Calculated properties

Within r2SCAN, Sc3Ag2In4 (space group C2/m) is found to have a net moment of 0.15 μB/atom.

Within r2SCAN, TiNb4Rh5 (space group P4/mmm) is found to have an absorption of a small sphere in water (400 to 700 nm) of 10 μm²/μm³ and an absorption of a small sphere in water (700 to 1350 nm) of 4.6 μm²/μm³.

Within r2SCAN, ZnGa8Al6 (space group P-3, no. 147) is found to have an electrons per atom (filled shells, Zn 3d) of 9.9, a band centre from the Fermi level (filled shells, Zn 3d) of -7.86 eV, an electrons per atom (filled shells, Ga 4s) of 1.1, a band centre from the Fermi level (filled shells, Ga 4s) of -6.04 eV, an electrons per atom (filled shells, Ga 4p) of 2.1 and a band centre from the Fermi level (filled shells, Ga 4p) of -3.93 eV.

Ba2Pd5Bi3 (space group Ibam) was studied in r²SCAN+rVV10, where its states at Fermi level with spin-orbit coupling equals 0.65 per eV per atom.

La6Pd13Cd4 (space group Im-3m, no. 229) was studied in r2SCAN, where its energy of formation equals -0.79 eV/atom.

BaPtCm2O5 (space group P4/mbm, no. 127) was studied in r2SCAN, where its net moment equals 0.00 μB per formula unit.

Within r2SCAN, La2Pt2Cu (space group Immm, no. 71) is found to have a plasma frequency of 3.81 eV, a rms Fermi velocity of 4.10 ×10⁵ m/s, a resistivity times mean free path of 15.2 ×10⁻¹⁶ Ω m², a lowest plasma frequency of 3.33 eV, a highest plasma frequency of 4.52 eV and a resistivity times mean free path along best axis of 10.8 ×10⁻¹⁶ Ω m².

rhombohedral BiI3 was studied in r²SCAN+rVV10, where its electrons per atom (filled shells, Bi 6s) equals 2.0, its band centre from the valence band top (filled shells, Bi 6s) equals -9.98 eV, its electrons per atom (filled shells, Bi 6p) equals 2.3, its electrons per atom (filled shells, I 5p) equals 5.2 and its band centre from the valence band top (filled shells, I 5p) equals -1.27 eV.

Within r2SCAN, ordered Ga0.5Al0.5N (space group Pmc21, no. 26) is found to have a quadrupole coupling size (Al) of 1.16 MHz and a highest NQR line (Al) of 0.325 MHz.

Within r2SCAN, Y6MgCo2 (space group Immm, no. 71) is found to have a net moment of 0.00 μB/atom.

Within r²SCAN+rVV10, WMo3Te2Se6 (space group P-6m2, no. 187) is found to have a hole mass (in the ab plane) of 0.61 m_e.

MnMo2O8 (space group P-1, no. 2) was studied in r²SCAN+U+rVV10, where its largest spin moment within a sphere equals 2.58 μB.